DFT results

Formula, Space group, Method, Result
Ti-Nb-Cu compound Ti2NbCu, Fm-3m, OFR2, density of states within about 0.2 eV of the Fermi level 0.917 states/eV per atom; mean Fermi velocity 2.698 10⁵ m/s
Mo-Rh compound Mo4Rh, R-3m, r²SCAN, formation energy 0.10 eV per atom